Simulation summary

Calculations on TaNbAs2 (Pc) with optPBE-vdW yield a computed band gap of 0.0 eV.
Calculations on trigonal Ti9Zn3C2N (P-3m1, #164) with HISS yield a computed band gap of 0.0 eV.
Calculations on orthorhombic BaSrNi2Zn2Ge4 (C222, #21) with HSE06 yield a computed band gap of 0.0 eV.
With HSE06, we obtain for Ti3Pt2NiGe3 (P3m1) a computed band gap of 1.2 eV.
Calculations on YAgCu (I4mm) with LDA (VWN) yield a computed band gap of 0.0 eV.
Calculations on the (110) surface plane of monoclinic MnCo4Pd (P2/m, #10) (4.4 Å thick film) with PBEsol+DMFT yield a computed band gap of 0.0 eV.
Calculations on the (010) surface plane of monoclinic CsPdBr3 (C2/m, #12) (5.4 Å thick film) with HSE12+SOC yield a computed band gap of 3.5 eV.
With HSE06, we obtain for the (100) surface of BaGaAl (P4/nmm) (4.4 Å film) a computed band gap of 0.4 eV.
With HSE06, we obtain for the (110) surface plane of orthorhombic NbPt2 (Immm, #71) (9.1 Å thick film) a computed band gap of 0.0 eV.
With r2SCAN, we obtain for the (010) surface of Mn3Ru2CoAs3 (Amm2) (11.0 Å film) a computed band gap of 0.0 eV.
With optB88-vdW, we obtain for the (10-10) surface of KRhSe2 (P-3m1) (16.5 Å film) a computed band gap of 0.5 eV.
Calculations on tetragonal TiCu8 (I4/mmm, #139) with HSE06 yield a computed band gap of 0.0 eV.